transgranular (lattice) diffusion of Al in fcc Ir was studied in DFT (r2SCAN) (remark: this method missed its lab check), where its activation energy for migration of the Al–vacancy pair on Ir sites equals 2.50 eV.